HSE06-D3(BJ)//r2SCAN+rVV10 run on bare rutile SnO2(110), ligand transfer O* + CF4 → O-CF3* + F*, which hands F to a top Sn atom (originally bonded to 5 O), 1.29 nm² cell (remark: not checked against measurements; sensitive to the slab's thickness) finished: E_ads before reaction (negative = bound) = -0.32 eV, reaction energy referenced to the separated reactants = -1.91 eV
HSE06 on r2SCAN geometries run on P63mc phase of GaN incorporating 2.7×10²¹ As atoms per cm³ in place of 6.25% of its N atoms, periodically repeated neutral dopants, lattice constants fixed at the undoped r2SCAN values, no SOC (remark: not checked against measurements) finished: CBM energy of the doped crystal relative to the pristine CBM, after alignment at the host cores = 0.018 eV, spectral weight PKm(k) of the conduction band edge state = 86 %, CBM weight on As = 0.9 %
r²SCAN run on fluorinated α-Al2O3(1-102) with 8.2 terminal F and 8.2 bridging F per nm², recoil ejection of AlF from the surface, kick along the outward surface normal applied to AlF as a unit, 3 Al-O and 2 Al-F surface bonds, Al 1.57 Å beneath the topmost atom, 1.22 nm² supercell, T = 0 K finished: mean length of its Al–O bonds with the surface prior to the kick = 1.98 Å, mean length of its Al–F bonds with the surface prior to the kick = 1.95 Å, intragroup Al-F bond length before the kick = 1.63 Å, net Bader (AIM) charge on the group in the pre-recoil state = 1.71 e, QTAIM charge of the kicked Al atom prior to the kick = 2.52 e, mean partial charge from Bader analysis on the fluorine attached to it before momentum transfer = -0.90 e
r²SCAN run on an extra Ta atom in amorphous Ta40W35Si25, relaxed from the largest voids, mean over sites (remark: this method missed its lab check; a learned potential made the glass; other atoms move most in some hops; some hops don't start from their lowest state; the glass settled further at some sites; an estimate, as the glass settled further at some sites; single hops understate the barrier to diffusion) finished: transition-state solution energy for the easiest hop, relative to bulk tantalum = 2.79 eV
r²SCAN run on Si dangling bond (backed by two Si and one Ge) with N in place of the Si near the interface of HfO2/SiO2 on Si0.5Ge0.5(001) strained to Si, interface 1 (upper (001) face of Si0.5Ge0.5 under SiO2), 0.6 Å into Si0.5Ge0.5 (remark: one site in one model; not checked against measurements) finished: passivation reaction energy (negative if exothermic) exchanging atoms with N2 molecules and Si (Fermi level at mid-gap of Si0.5Ge0.5) = -0.07 eV
HSE06 on r2SCAN geometries run on amorphous gallium zinc oxide with an atomic Ga:Zn ratio of 1:1, Ga atom (bonded to 5 O at 1.86 to 2.23 Å), no defects, quench #4 (remark: such values missed their lab check; a learned potential made the glass) finished: nuclear quadrupole coupling constant C_Q of ⁷¹Ga = -16.8 MHz
GGA-PBEsol run on diamond-cubic Ge (Fd-3m), Ni on Ge's site, neutral (remark: rough, as its electronic state depends on the k-points; the host's gap nearly or wholly closes in this functional; rough, as an atom is too loosely held to be harmonic; the force constants are rough) finished: Ni–Ge stretching force constant for the 4 nearest Ge neighbors = 7.0 eV/Å²
r2SCAN with HSE06 band edges run on B-tantalum pentoxide, nitrogen interstitial (N_{i}), at the chemical-potential limit giving the lowest formation energy, Δμ(N) = -1.03 eV (elemental reference) (remark: a lower state may be missing; not checked against measurements) finished: formation energy at the VBM for charge state +4 = -2.25 eV
rev-vdW-DF2 run on CH3CH2I adsorbed on (111)-oriented iridium after prior adsorption of 1.9 C₅H₅ groups per nm², lateral cell area: 1.61 nm² (remark: the layer has a lower arrangement that the search missed) finished: nearest-neighbour I_ads–Ir_surf distance = 2.68 Å, C–H bond length in the adsorbate = 1.10 Å, C–C bond length in the adsorbate = 1.51 Å, C–I bond length in the adsorbate = 2.21 Å
r²SCAN run on GaSb (gallium antimonide) (F-43m, No. 216), Ga vacancy at the Ga core of the 30° Shockley partial, Burgers vector 1/6⟨112⟩, line along ⟨110⟩, glide plane (111), core structure: glide set, with its core atoms paired along the line, one defect per 17.3 Å of line (remark: this method missed its lab check in Si) finished: Eb to the dislocation (q = 0, Eb > 0 attractive) = 1.07 eV
r²SCAN run on diamond cubic Si (Fd-3m), C on Si's site next to interstitial F, net spin 0 μB at charge +1 and 1 μB at charge 0 (remark: one charge is never the lowest (negative U)) finished: ΔQ (+1/0) = 1.23 amu^½ Å, largest atomic displacement between the +1 and 0 charge states = 0.16 Å
rev-vdW-DF2 run on H loss from Si3H8* to give SiH3SiH2SiH2* and H* on the Si-terminated (110) facet of Mo3Si already carrying 17.0 O adatoms per nm², lateral cell area: 1.35 nm² (remark: this method missed its lab check on clean surfaces' barriers; the surface itself rearranges; the layer rearranges into a lower form than its reference; an adsorbed state may be short-lived; it may split as it lands; the layer has a lower arrangement that the search missed; counts from the reactant's rearranged layer; the top may be too high, as its layer is in a higher form than the reactant's; the search may have missed a lower arrangement of the layer; may include a further rebuilding of the surface; a lower path, on which other bonds change too, may exist) finished: forward activation barrier from the adsorbed reactant = 1.15 eV
r²SCAN run on amorphous phase of In-Ga-Zn-O with 1:4:1 cation stoichiometry, O atom (bonded to 3 Ga; 3.38 Å from the defect) at an O vacancy holding one H (charge -1; as H on metal; the missing O was bonded to 1 In and 2 Ga; nearest metals In at 1.8 Å, Ga at 1.8 Å, Ga at 2.4 Å, Ga at 3.2 Å and Ga at 3.3 Å) (remark: not checked against measurements; a learned potential made the glass; metals trap two of the electrons, and in HSE06 such forms are almost never as stable as charge +1; without the cell's charged background, about 0.2 eV higher per unit of positive charge; with the core hole its sign may differ) finished: initial-state O 1s core-level shift (CLS) from the mean O binding energy in the defect-free film = -0.38 eV, change in the atom's initial-state O 1s binding energy on introducing the defect = 0.03 eV
PBEsol on HSE06 geometries run on m-zirconia, scandium-titanium pair (ScZr–TiZr), charge 0, spin 1/2, about C1 symmetry, nucleus: Ti with 7 O at 1.81 to 2.44 Å, part of the defect, 4.21 Å from the atom with the most spin (remark: transition-metal guests' couplings missed their lab check; a lower, rearranged state exists) finished: ⁴⁷Ti isotropic hyperfine coupling constant = 0.14 MHz, dipolar hyperfine constant T for ⁴⁷Ti (A∥ = a_iso + 2T) = -0.02 MHz
ωB97M-V//ωB97X-D3(BJ) run on gas-phase formation of TiH(CH3)Cl2 and SiCl(CH3)3 from Ti(CH3)Cl3 and SiH(CH3)3 via ligand exchange finished: Eckart tunneling correction factor for the highest transition state at 100 °C = 1, Eckart tunneling correction factor for the highest transition state at 200 °C = 1, Eckart tunneling correction factor for the highest transition state at 300 °C = 1, Eckart tunneling correction factor for the highest transition state at 400 °C = 1
optB88-vdW on rev-vdW-DF2 geometries run on adsorbate-free GaN(10-10), ordered monolayer of the phosphonic acid C11H26NO3P (R-PO(OH)2 → RPO3H* + H*, R = 11-aminoundecyl, H* on a surface anion), 3.04 × 10¹⁴ molecules/cm², 1 per cell (remark: this kind of calculation missed its lab check; such changes were mostly too negative; protons moved, so the layer isn't quite the equation's product) finished: coating-induced vacuum level shift without band bending = -0.24 eV
optB88-vdW//rev-vdW-DF2 run on surface reaction Al(CH3)2ClF* → Al(CH3)ClF* + CH3* over Al-terminated D0_23-ZrAl3(110) (remark: the same calculation in rev-vdW-DF2 missed its lab check) finished: forward activation barrier from the adsorbed reactant = 0.95 eV
r2SCAN+rVV10 run on single-layer In2Se3 (α-In2Se3 prototype), lowest form kept from a search in a 1×2 cell, on the polar form's lattice, space group Pc (remark: not checked against measurements; only roughly relaxed, and may have returned to the polar or another known form) finished: energy relative to the polar form = 4.00 meV per 5-atom cell, size of the electrostatic potential jump across it = 0.08 V, separation of the two outermost atomic planes = 6.39 Å
PBE0-D3(BJ)//ωB97X-D3(BJ) run on intermediate minimum on the potential energy surface for the gas-phase ligand exchange WBr5 + Al(CH3)2Cl → WBr4Cl + Al(CH3)2Br, doublet, with both the old and the new bonds (remark: not checked against measurements; strong spin-orbit coupling is left out) finished: enthalpy relative to the separated reactants at 298 K = -98.4 kJ mol⁻¹
r²SCAN run on amorphous Ga-Zn oxide (Ga:Zn = 1:2), Zn atom (bonded to 4 O; 3.80 Å from the defect) at an O vacancy holding two H (charge +2; as one H on metal and a hydroxyl; the missing O was bonded to 1 Ga and 3 Zn; nearest metals Ga at 1.7 Å, Zn at 2.3 Å, Zn at 2.8 Å, Zn at 3.0 Å and Zn at 3.4 Å) (remark: not checked against measurements; a learned potential made the glass; without the cell's charged background, about 0.2 eV higher per unit of positive charge; with the core hole its sign may differ) finished: initial-state Zn 1s core-level shift (CLS) from the mean Zn binding energy in the defect-free film = 0.27 eV, change in the atom's initial-state Zn 1s binding energy on introducing the defect = -0.06 eV
one-shot HSE06 on r2SCAN+rVV10 orbitals and geometries run on substrate-free ZrO2 film 6 cation layers thick, cut parallel to the (001) plane of the antipolar Pbca crystal, Miller indices referred to a 10.1 × 5.3 × 5.1 Å cell, clean surfaces, 2 Gd substituting for Zr and 1 O vacancy per 53 Å² cell, dopants in the central layers (remark: not checked against measurements; the doped film is only metastable; the k-mesh can miss a band edge; 4f levels left out) finished: ionisation energy I measured to the upper of the slab's two vacuum levels = 7.72 eV, ionization energy (IE) on the side with the lower vacuum energy = 7.29 eV, electron affinity of the surface with the higher vacuum level = 2.65 eV, EEA on the low-vacuum-level side of the slab = 2.23 eV, calculated VBM–CBM gap (counting any surface states) = 5.1 eV
r²SCAN run on amorphous phase of In-Ga-Zn-O with 2:3:1 cation stoichiometry, In atom (bonded to 4 O; 3.41 Å from the defect) at an O vacancy with one H 2.5 Å away (charge -1; as H on metal; the missing O was bonded to 2 In, 1 Ga and 1 Zn; the metals nearest to the vacant site are In at 1.6 Å, Ga at 1.7 Å, Zn at 2.3 Å, In at 2.6 Å and In at 3.5 Å) (remark: such values missed their lab check, which had only other elements; a learned potential made the glass; metals trap two of the electrons, and in HSE06 such forms are almost never as stable as charge +1; the sign means little, as η is near 1) finished: ¹¹⁵In NQCC (C_Q) = 201 MHz, asymmetry ηQ of the quadrupole coupling tensor = 0.92
RPBE on rescaled rev-vdW-DF2 geometries run on iridium substituted for one titanium atom lying 4.2 Å beneath the aluminum-terminated (110) surface of gamma TiAl, reference cell for Miller indices: 4 atoms (remark: the same calculation in rev-vdW-DF2 missed its lab check on pure metals) finished: E_sub (Ir replacing Ti, solid Ir and Ti as references) = -0.52 eV
LAK ΔSCF on r2SCAN geometries run on amorphous SiO2 sandwiched between Mo(110) electrodes with 1.8 additional O atoms/nm², Si atom (bonded to 3 O at 1.64 to 1.70 Å and 1 N at 1.74 Å; bonded to the added N; 3.0 Å into the amorphous SiO2 from the electrode's outer plane) at N on O's site (1.5 Å outside the electrode's outer plane) in a stack (remark: atoms' shifts narrowly missed their lab check; one small model of the interface; the stack has a lower, rebuilt form; the oxide's binding energies are probably too high) finished: Si 2p BE (vs. EF, calibrated to one measured line) = 102.70 eV